Computed values

| formula | theory | result |
|---|---|---|
| intralayer Mo interstitial in free-standing monolayer 2H-MoS2 | r2SCAN+rVV10 | preferred charge state when the Fermi level lies at the middle of the band gap 0.00 e |
| Cr on W's site beside O on Se's site in free-standing monolayer 2H-WSe2 | rev-vdW-DF2 | preferred charge state when the Fermi level lies at the middle of the band gap 0.00 e |
| vacancy of B beside a vacancy of N in free-standing monolayer h-BN | HSE06 hybrid DFT | preferred charge state when the Fermi level lies at the middle of the band gap 0.00 e; maximum stable charge state 0.00 e; most negative thermodynamically stable charge -1 e |
| P_ad on free-standing ML 2H-WS2 | HSE06 hybrid DFT | preferred charge state when the Fermi level lies at the middle of the band gap 0.00 e; maximum stable charge state 1 e; most negative thermodynamically stable charge -1 e |